Calculated properties

At the DFT-PBEsol level, neutral antisite N on the C sublattice in Ti2CN in R-3m, #166 (supercell size: 28 atoms, reference: pure elements) shows a formation energy of -2.1 eV.

According to DFT-PBEsol, a neutral Na vacancy (4-fold site) in Na3BN2 in P21/c (24-atom cell, from the pure elements) has a formation energy of 2.5 eV.

According to DFT-PBE, a neutral Ta vacancy in TaN in P63/mmc (36-atom cell, N-rich) has a formation energy of -1.2 eV.

At the PBE+D3 level, a neutral missing N atom in spinel Sn3N4 (in the tin-rich limit, using a cell of 28 atoms) (remark: doubtful: it includes the strain energy of another functional's geometry) shows a formation energy of 1.5 eV.

At the DFT-PBEsol level, a neutral missing Ga atom (site 5 of 6) in ordered Ga0.75Al0.25As in Pm, #6 (supercell size: 32 atoms, reference: pure elements) (remark: doubtful) shows a formation energy of 3.2 eV.

According to DFT-PBE, a neutral missing Sn atom in Sn2RbAsBr2 in P-6m2, #187 (supercell size: 24 atoms, reference: pure elements) has a formation energy of 0.2 eV.

According to MACE-MPA-0 (machine-learned potential), a neutral W vacancy in W2B in I4/mcm (24-atom cell, W-rich) has a formation energy of 2.9 eV.

At the SevenNet-l3i5 (machine-learned potential) level, a neutral missing Si atom (site 1 of 4) in ordered Sn0.2Si0.8C in Cm, #8 (supercell size: 30 atoms, reference: pure elements) shows a formation energy of 7.0 eV.